When Ga2S2Se (I4_1md) is calculated with r2SCAN, the G_VRH is 22.31 GPa, the VRH-averaged elastic modulus E is 54.33 GPa, the elastic tensor component C11 is 77.42 GPa, the elastic tensor component C12 is 13.61 GPa, the elastic tensor component C13 is 14.28 GPa and the elastic tensor component C33 is 53.23 GPa.